crystal; space group; system; functional; remark; result
reactant complex for gas-phase oxidative addition of H2S to RhCl3 to give RhH(SH)Cl3; -; spin-zero state; PW6B95-D3(BJ)//ωB97X-D3(BJ); "not checked against measurements; a ground state's spin is unsure"; relative enthalpy at 298 K (vs. separated reactants) -100.8 kJ/mol
non-crystalline In–Ga–Zn oxide with [In]:[Ga]:[Zn] = 10:1:1; -; "In atom (bonded to 5 O; to 6 O without the defect; 3.01 Å from the defect) at interstitial H (charge -1; as a hydroxyl; nearest metals In at 2.5 Å, In at 2.6 Å, In at 2.7 Å, In at 2.7 Å and In at 3.0 Å)"; r²SCAN; "not checked against measurements; a learned potential made the glass; it may ionize in a larger cell; metals trap two of the electrons, and in HSE06 such forms are almost never as stable as charge +1; includes a lasting rearrangement of the glass; without the cell's charged background, about 0.2 eV higher per unit of positive charge; with the core hole its sign may differ"; "In 1s binding energy shift in the initial-state approximation, relative to the In mean in the pristine film 0.17 eV; ΔE_B(In 1s, initial state) with respect to the same site in the defect-free cell 0.14 eV"
rearranged form of amorphous Al2O3 with F; -; one impact of a neutral 50 eV Ar atom, incident along the normal, aimed at a point 0.1 Å from the middle of the widest gap between the top atoms, on a line that passes 0.39 Å from Al 1.4 Å below the top and 1.55 Å from O 0.9 Å below the top, slab at 0 K; r2SCAN molecular dynamics; "one trajectory, not a mean; a learned potential made the glass"; "closest-approach distance r_min of the projectile to any aluminum atom 1.35 Å; closest-approach distance r_min of the projectile to any fluorine atom 2.26 Å; closest-approach distance r_min of the projectile to any oxygen atom 1.84 Å; maximum recoil energy of any Al target atom 21.05 eV; maximum recoil energy of any O target atom 18.51 eV; maximum recoil energy of any F target atom 0.32 eV"
SiC; F-43m, No. 216; Al interstitial at the Si-core 90° Shockley partial dislocation, Burgers vector 1/6⟨112⟩, line along ⟨110⟩, glide plane (111), core structure: glide set, with the double-period reconstruction, one defect per 12.3 Å of line; r²SCAN; -; "distance between aluminum and its closest atom in the bulk, charge +3 1.89 Å; Lowdin charge of Al, bulk defect in charge state +3 0.89 e"